Simulation summary

* galena (PbS), Ru-for-Pb substitution: DD-RSH-CAM nearest-neighbour distance dNN of Ru (neighbour: S), charge +1 2.45 Å, off-center displacement of Ru (charge state +1) 0.04 Å, nearest-neighbour distance dNN of Ru (neighbour: S), charge 0 2.47 Å, off-center displacement of Ru (charge state 0) 0.02 Å